DFT results

scalar-relativistic r2SCAN run on Al + Ta system (two neutral atoms in free space), different orbitals for different spins, lowest state found finished: expectation value of the S² operator with the atoms 2 Å apart = 6.07, expectation value of the S² operator with the atoms 2.2 Å apart = 12.01, expectation value of the S² operator with the atoms 2.4 Å apart = 12.01
PBE0-D3(BJ) on r2SCAN+rVV10 geometries run on hydrogenated amorphous silicon carbonitride (a-SiCN:H, 39 at.% H, Si36N22C28H54 cell), reaction Si-N + HBr → Si-Br + H-N of one molecule with one Si-N bond, at one 1.76 Å bond chosen for a low-energy saddle point, where the attacked Si has 1 H, 1 N and 2 C neighbours and the leaving N has 3 Si, its other bonds lying at 112° and 128° to this one (remark: barely checked against measurements; the glass is a bond-switching model; probably about 0.2 eV too low, to judge by coupled cluster on molecules; a higher saddle may lie on the way) finished: transition state energy ETS (referenced to the free gas and pristine glass) = 0.05 eV
scalar-relativistic r2SCAN run on Ba + Pt system (two neutral atoms in free space), putative electronic ground state finished: ε_HOMO(R = 1.5 Å) = -3.06 eV, ε_HOMO(R = 1.6 Å) = -3.09 eV, ε_HOMO(R = 1.8 Å) = -3.27 eV, ε_HOMO(R = 2 Å) = -3.54 eV, ε_HOMO(R = 2.2 Å) = -3.78 eV
HSE06 on r2SCAN geometries run on amorphous InGaZnO4, O vacancy (charge +1; the missing O was bonded to 2 In and 2 Zn; nearest metals Zn at 1.9 Å, In at 2.1 Å, In at 2.4 Å, Ga at 3.0 Å and Zn at 3.4 Å) (remark: not checked against measurements; a learned potential made the glass; it may ionize in a larger cell; this form is never the stable one in HSE06) finished: standard deviation of the complete electron paramagnetic resonance line shape from hyperfine coupling to indium, gallium and hydrogen nuclei = 213.3 mT, overall ESR hyperfine broadening from In, Ga and H nuclei (standard deviation σ, single dominant nucleus excluded) = 20.7 mT, spin participation number divided by the number of atoms in the cell (N ≈ 170) = 0.052
DFT (r2SCAN) run on O vacancy with added H near the amorphous SiO2/amorphous InGaZnO4 interface, 1.6 Å from interface 1 on the amorphous SiO2 side (remark: one site in one model; one charge is only metastable; the passivant doesn't stay bonded at the defect; an unsure charge correction; the same calculation in HSE06 missed its lab check) finished: +3/+1 trap level above the valence band edge of amorphous InGaZnO4 = 1.75 eV
r2SCAN+rVV10 run on Ru(0001), with a quarter layer of O in hcp hollows (2×2), surface O atom (bonded to Ru, and to W of the adsorbate; 0.8 Å above the adsorbate-free surface's top heavy atom) beside intact adsorbed WF6, coverage 0.99 per nm² (remark: partly dissociated, with a bond stretched by over 18%; a bond of the surface opens) finished: bonded O–Ru distance = 2.00 Å, O–W bond length to the adsorbate = 1.79 Å
r2SCAN+rVV10 run on fluorinated β-Ga2O3(010), with 11.6 F per nm², ligand transfer F* + HCl → Cl* + HF, which hands Cl to a top Ga atom (originally bonded to 3 F and 2 O), 1.37 nm² cell (remark: not checked against measurements; the surface is metastable, as it has a lower form) finished: adsorption energy of the reactant in the initial state, negative when bound = -0.73 eV, reaction energy ΔE = E(separated products) − E(separated reactants) = -0.38 eV, E(adsorbed products) − E(separated reactants) = -1.54 eV, product desorption energy = 1.16 eV
DFT (r2SCAN) run on Mo (Im-3m), in tension along [210], other stresses relaxed finished: ΔV/V0 at 1% tensile strain = 0.4 %, ΔV/V0 at 2.5% tensile strain = 1.1 %, ΔV/V0 at 5% tensile strain = 2.2 %, ΔV/V0 at 7.5% tensile strain = 3.4 %, ΔV/V0 at 10% tensile strain = 4.4 %, ΔV/V0 at 12.5% tensile strain = 5.2 %
transition-state theory on r2SCAN+rVV10 run on bare Cu(111) slab, reaction C4H4N* + H2O → pyrrole + OH* at a full inhibitor layer of pyrrole (bound by pyrrole → C4H4N* + ½ H2; 4.0 per nm²), surface cell area 1.48 nm², p = 10 Pa (remark: this method missed its lab check on layers' densities and losses; includes a rearrangement of the surface) finished: Arrhenius parameter Ea for the rate constant from the adsorbed state at 250 °C = 0.21 eV, log10 of the forward prefactor in s⁻¹ at 250 °C, with the adsorbed state as the initial state = 13.2, log10 of the first-order rate constant for reaction of the adsorbed species, in s⁻¹, at 250 °C = 11.2
optB88-vdW//rev-vdW-DF2 run on the reaction CH2NCH2* → CH2N* + CH2* on N/Ti-terminated TiN(100) (remark: not checked against measurements) finished: ΔE of reaction with adsorbates at infinite separation = 1.10 eV
DFT (PBEsol) run on monoclinic (P21/c) ZrO2 with Y on 3.12% of the cation sites, Sc on 3.12% of the cation sites and compensating vacancies on 1.56% of the O sites, stress-free, one quasi-random Zr30YScO63 cell (remark: not checked against measurements) finished: total energy difference with respect to the polar Pca2_1 polymorph = -48.2 meV per formula unit
RPBE//rev-vdW-DF2 run on reaction Zr(CH3)Cp2* → Zr(CH3)(Cp)* + (Cp)* on Si-terminated ZrSi2(021) (axes c < a < b) (remark: DFT didn't follow the whole path; further bonds break past the saddle) finished: barrier height from the adsorbed reactant to the transition state = 0.77 eV
r2SCAN-D4/SMD//B3LYP-D4 run on aqueous oxidation of the Si-Si bond of SiF-Si across the dimer of a nine-atom cage cut from Si(100) and capped with H (a cluster model of silicon) by peracetic acid, stepwise oxidation mechanism, 3 additional explicit waters, etchant concentration 1 mol/L (remark: this method missed its lab check) finished: reactant-complex free energy at 25 °C, referenced to the free reactants = 22.3 kJ mol⁻¹, ΔG_TS1 referenced to the separate reactants (Si–O bond making and H transfer, T = 25 °C) = 55.0 kJ mol⁻¹, G(adduct intermediate) − G(separated reactants) at 25 °C = 57.7 kJ mol⁻¹, TS2 free energy at 25 °C referenced to infinitely separated reactants (Si-O bond making, Si-Si and O-O bond breaking, 2 H transfers) = 41.5 kJ mol⁻¹, G(product complex) − G(separated reactants) at 25 °C = -476.2 kJ mol⁻¹
scalar-relativistic r2SCAN run on an isolated pair of neutral Ne and Ir atoms, lowest electronic state found, positive if the Ir end is positive finished: dipole moment function μ(R) at R = 0.6 Å = -0.52 D, dipole moment function μ(R) at R = 0.7 Å = -1.00 D, dipole moment function μ(R) at R = 0.8 Å = -2.58 D, dipole moment function μ(R) at R = 0.9 Å = -3.53 D, dipole moment function μ(R) at R = 1 Å = -4.36 D, dipole moment function μ(R) at R = 1.1 Å = -4.03 D
RPBE//rev-vdW-DF2 run on PH adsorbed on Co/Si-terminated CoSi(100) (remark: the same calculation in rev-vdW-DF2 missed its lab check; some starts fell apart, so it may be short-lived) finished: E_f (vs. PH3(g), H2(g)) = -0.63 eV
ωB97X-D3(BJ) run on gaseous HfOF, name: fluorooxohafnium finished: hafnium–oxygen distance = 1.742 Å, hafnium–fluorine distance = 1.920 Å, angle F-Hf-O = 111 deg
RPBE + a Boltzmann size-effect model run on ε-dititanium nitride (P4_2/mnm, no. 136), no grain boundaries, completely diffuse surface scattering, orientation average (remark: not checked against measurements; its bulk resistivity comes from a calculation that missed its lab check) finished: resistivity of a 5 nm wide square wire at 295 K = 63.1 micro-ohm cm, resistivity of a 10 nm wide square wire at 295 K = 46.0 micro-ohm cm, resistivity of a 20 nm wide square wire at 295 K = 37.7 micro-ohm cm, resistivity of a 50 nm wide square wire at 295 K = 33.1 micro-ohm cm
r2SCAN+rVV10 run on EtCOOH adsorbed on hydroxylated α-Al2O3(0001), with 15.3 bridging OH per nm², coverage 0.73 per nm², intact finished: distortion energy of the surface on adsorption = 0.14 eV, adsorbate distortion energy = 0.19 eV, interaction term of the adsorption energy, with adsorbate and surface in their deformed geometries = -1.37 eV, change in nonlocal dispersion energy on adsorption = -0.21 eV
ωB97X-D3(BJ) run on gaseous Mo(MeCp)(CO), name: carbonyl(methylcyclopentadienyl)molybdenum (remark: a ground state's spin is unsure) finished: smallest molybdenum–carbon internuclear separation (central atom to ligand) = 1.933 Å, maximum Mo–C distance (central atom to ligand) = 2.339 Å, C-Mo-MeCp angle = 120 degrees
a collision-limit estimate on r2SCAN-D4//PBE0-D3(BJ) run on gas-phase reaction Ru(dmbd)(CO)3 → Ru(CO)3 + dmbd, dmbd: 2,3-dimethylbutadiene (remark: not checked against measurements) finished: log10 of the upper limit to the high-pressure-limit rate constant (s⁻¹) at 200 °C = -10.1, log10 of the upper limit to the high-pressure-limit rate constant (s⁻¹) at 300 °C = -4.8, log10 of the upper limit to the high-pressure-limit rate constant (s⁻¹) at 400 °C = -1.0
LC-ωPBE-D3(BJ)/SMD//B3LYP-D4 with no outer waters run on the aqueous equilibrium [WO3(OH)]⁻ + C6H8O7 ⇌ [WO2(C6H6O7)(OH)]⁻ + H2O, ligand, in any protonation state: citrate (remark: not checked against measurements, and ωB97M-V/SMD's mean absolute error on binding constants is 8.1 log units) finished: logarithm of the equilibrium constant (log_10 K) at 25 °C = 9.5
DFT (PBEsol) run on Mn solute atom in the Σ7 (321)/[-111] symmetric tilt GB in face-centred cubic Ir, 0.83 nm² per solute atom (remark: the same calculation in r2SCAN missed its lab check) finished: segregation energy at the most stable site, relative to a substitutional site in bulk Ir (negative = favorable segregation) = 0.03 eV
LAK on r2SCAN geometries run on amorphous oxide with a metal composition of In:Ga:Zn = 4:2:3, O atom (bonded to 1 Ga and 2 Zn; to 1 In, 1 Ga and 2 Zn without the defect; 3.30 Å from the defect) at interstitial H (charge +1; as a hydroxyl; nearest metals Zn at 2.3 Å, Zn at 2.4 Å, In at 2.7 Å, In at 2.8 Å and Ga at 2.9 Å) (remark: such values missed their lab check; a learned potential made the glass; the structure isn't a minimum in HSE06; includes a lasting rearrangement of the glass) finished: ¹⁷O NMR quadrupolar coupling parameter C_Q = 3.99 MHz
ωB97M-V//ωB97X-D3(BJ) run on gaseous SiH(OMe)3, name: trimethoxysilane (remark: not checked against measurements) finished: vertical ionization energy = 10.57 eV, IE_ad = 9.75 eV
B2GP-PLYP-D3(BJ)//ωB97X-D3(BJ) run on dissociation of AsFBr into AsF and Br in the gas phase (remark: not checked against measurements) finished: BDE(0 K) = 2.69 eV
r2SCAN+rVV10 run on initially bare m-HfO2(-111) after substitution of 3.1 O/nm² by 2 Cl per O removed, cell area 1.31 nm² finished: shift of the vacuum level from the unmodified surface, relative to the potential deep in the slab = 1.13 eV
r2SCAN+rVV10//rev-vdW-DF2 run on reaction Ni(Cp)* → Ni* + (Cp)* on Al/Ni-terminated NiAl(110) precovered with 12.8 Al per nm², A = 0.94 nm² (remark: the same calculation in rev-vdW-DF2 missed its lab check on clean surfaces' barriers; the barrier may be too high, as the path starts above the reactants' lowest state; the saddle is mainly another motion than the bond's breaking) finished: barrier height from the adsorbed reactant to the transition state = 1.25 eV
ωB97M-V//ωB97X-D3(BJ) run on gas-phase ion-pair formation e⁻ + GaCl(NMe2)2 → Ga(NMe2)2⁺ + Cl⁻ + e⁻ (remark: not checked against measurements) finished: thermodynamic threshold energy at 0 K = 7.19 eV
r2SCAN-D4//rev-vdW-DF2 run on solid Sc(C5Me5)2(CH2SiMe3) (CH2SiMe3 has SMILES C[Si](C)(C)[CH2-]), molecular solid crystallizing in P21/c, primitive cell containing 4 formula units (remark: the same calculation in rev-vdW-DF2 missed its lab check on differences between like compounds) finished: static-lattice sublimation energy = 123.5 kJ mol⁻¹, enthalpy of sublimation at 298 K, estimated as the static sublimation energy minus 2RT = 118.6 kJ mol⁻¹, dispersion component (D4) of the static energy of sublimation = 85.7 kJ mol⁻¹
rev-vdW-DF2 run on loss of one H atom from adsorbed SiHI3 to the surface, forming SiI3* and H*, on Si-terminated NbSi2(10-12) (remark: this method missed its lab check; the path may rise further; only an estimate, as no saddle converged) finished: apparent activation energy relative to the gas-phase reactant = -1.35 eV
LDA on PBEsol geometries run on nickel monosilicide (Pnma, no. 62), randomly distributed B_Si substitutional defects, concentration 24% on the silicon sublattice, 12.0 per 100 sites overall (remark: a cell changed shape, which a film might not allow) finished: electronic density of states at the Fermi energy, N(EF) = 0.26 states/(eV atom)
hybrid DFT (HSE06) run on vacant O site near the boundary between non-crystalline Al2O3 and non-crystalline SiO2, distance to interface 2 = 4.1 Å, in a-Al2O3, Al coordination number 3 (remark: one site in one model; a metastable level; includes a wider rearrangement of the stack; the carrier is trapped on other atoms nearby; not converged with the cell's size; an unsure charge correction; a lower structure may be missing; this method missed its lab check) finished: +2/+1 trap level above the valence band edge of amorphous Al2O3 = 4.37 eV, energy from the +2/+1 transition level up to the amorphous Al2O3 CBM = 1.07 eV, +2/+1 trap level above the valence band edge of amorphous SiO2 = 4.86 eV, energy from the +2/+1 transition level up to the amorphous SiO2 CBM = 2.61 eV